Simulation summary

NaAgBr2 (P3m1); r²SCAN; mean electron effective mass 0.32 m_e
ZnS (P6_3mc, #186), +4.5% (0001) biaxial strain; GGA-PBEsol; lattice constant a 3.957 Å; lattice constant c 42.12 Å; density 3.967 g/cm³; mean distance to the nearest neighbour 2.328 Å; shortest distance from Zn to its first shell of neighbours 2.327 Å; longest distance from Zn to its first shell of neighbours 2.386 Å; vs lab value: unstrained ZnS (hexagonal, P63mc): density 4.089 g/cm³ (single crystal, 298 K)
Al4Ni2Ti3 (C222, #21), cell parameters taken from W3Ni2Al4; DFT-LDA; density of states within about 0.2 eV of the Fermi level 0.958 states/eV per atom
AgCo (P-6m2); MACE-MPA-0 (machine-learned potential); shear modulus (Hill average) 47.20 GPa; Young's modulus (Hill average) 126.8 GPa; elastic constant C11 240.3 GPa; elastic constant C12 145.4 GPa; elastic constant C13 67.63 GPa; elastic constant C33 197.4 GPa
MnCdS2 (C2/m, #12), +3% (001) biaxial strain; GGA-PBE; longest distance from Cd to its first shell of neighbours 2.789 Å; strain normal to the (001) plane -2.146 %
Bi2Hg (Fmmm, #69); GGA-PBEsol; formation energy 0.04 eV/atom
ZnPtY2 (P4/mmm, #123), +1% biaxial (001) strain at constant perpendicular cell length; GGA-PBE (remark: without LO-TO splitting); highest zone-center phonon frequency 178 cm-1
Ge2SiN4 (Imma, #74), [001]–[100] shear strain: +5.4%; DFT-LDA (remark: doubtful); hole mass (harmonic mean over directions) 0.831 m_e
Pd (Fm-3m); GGA-PBE; density of states within about 0.2 eV of the Fermi level 2.236 states/eV per atom; mean Fermi velocity 2.721 10⁵ m/s; shear modulus (Hill average) 40.18 GPa; Young's modulus (Hill average) 111.8 GPa; elastic constant C11 196.3 GPa; elastic constant C12 157.0 GPa; vs lab value: shear modulus 43 GPa (polycrystal, 298 K, coarse-grained, ultrasonic), Young's modulus 121 GPa (fcc, 293 K, dynamic), C11 226.1 GPa (single crystal, 300 K), C12 176 GPa (fcc, 298 K)
RhMgGe3 (I4mm, #107), cell parameters taken from LaRhGe3; GGA-PBEsol; density of states within about 0.2 eV of the Fermi level 0.348 states/eV per atom; Drude plasma energy (mean over directions) 4.494 eV; Drude plasma energy (in the basal plane) 4.163 eV; Drude plasma energy (along c) 5.091 eV; resistivity times mean free path, ρλ (mean over directions) 17.23 10⁻¹⁶ Ω m²; resistivity times mean free path, ρλ (in the basal plane) 20.43 10⁻¹⁶ Ω m²
Mo (Im-3m), +2.4% uniaxial strain along [111], other dimensions held; GGA-PBEsol; mean distance to the nearest neighbour 2.716 Å; shortest distance from Mo to its first shell of neighbours 2.716 Å; longest distance from Mo to its first shell of neighbours 2.774 Å
GeO, ultrathin sheet; HSE06@PBE; electron affinity 2.57 eV
L12 Au3Pd; GGA-PBE; density of states within about 0.2 eV of the Fermi level 0.330 states/eV per atom; mean Fermi velocity 8.172 10⁵ m/s; shear modulus (Hill average) 21.44 GPa; Young's modulus (Hill average) 61.36 GPa; elastic constant C11 163.4 GPa; elastic constant C12 140.2 GPa
Ni4Lu3YSb4 (P-43m, #215), under 6 GPa pressure; MACE-MPA-0 (machine-learned potential) (remark: without LO-TO splitting); highest zone-center phonon frequency 230 cm-1
SnInRh2La (I4mm, #107); MACE-MPA-0 (machine-learned potential); bulk modulus 65 GPa
GaScN2 (Cm); GGA-PBE; mean electron effective mass 0.36 m_e